Simulation summary

With ωB97M-V/SMD//B3LYP-D4, we obtain for the aqueous cleavage of the Sn-O bond of SnF3-OSn(OH)3 (a cluster model of SnO2) by HF2⁻ (3 further explicit waters, etchant at 1 mol/L, a path on which the metal first binds the new group) (remark: this method missed its lab check; includes the metal's uptake of water; the metal may hold too few waters; forms with a further bridge, which can be much lower, were left out) a G(product complex) − G(separated reactants) at 25 °C of -207.3 kJ mol⁻¹.
Calculations on the band of the antisymmetric W-F stretch of F bonded to W (mixed with the W-O stretch of OH bonded to Ga and W; the lower in wavenumber of 2 such; one mode per cell) at the reacting site before the step O-WF5* + H2O → O-WF4(OH)* + HF (earlier: WF6 binds at O-H and loses F as HF) on amorphous InGaZnO4 with 6.9 OH/nm² (1.2 nm² supercell) with r2SCAN+rVV10 (remark: one small patch, and a learned potential made the glass; less sure, as it couples to atoms that were held) yield a proportion of the band due to the named motion of 57 %.